DFT results

With ωB97X-D3(BJ), we obtain for gaseous LaCp2(SH) (name: bis(cyclopentadienyl)(sulfanyl)lanthanum) a shortest La-C distance (center to ligand) of 2.754 Å, a longest La-C distance (center to ligand) of 2.798 Å, a La-S distance of 2.727 Å, a Cp-La-Cp angle of 133 degrees, a smallest Cp-La-S angle of 108 degrees and a largest Cp-La-S angle of 114 degrees.